{"compound": "Au(111) on MoO3(100) (molybdite structure)", "method": "r2SCAN+rVV10", "spacing [Å]": 2.65}
{"compound": "interface between Rh (001) and corundum-type Al₂O₃ (11−20)", "method": "r2SCAN+rVV10", "spacing [Å]": 1.71}
{"compound": "interface between Pd (111) and Ca-terminated CaSnO₃ (010)", "method": "r2SCAN+rVV10", "spacing [Å]": 2.32}
{"compound": "interface between Pd (111) and ZnGa₂O₄ (001)", "method": "r2SCAN+rVV10", "spacing [Å]": 1.73}